At the r²SCAN+U level, BaFe₂(P₂O₇)₂ (P1̄) shows an elastic constant C45 of -0.5 GPa, an elastic constant C46 of 0.2 GPa and an elastic constant C56 of -2.2 GPa. According to r²SCAN+rVV10, TiSnS₄ (C2/m) has an elastic constant C46 of -15.1 GPa.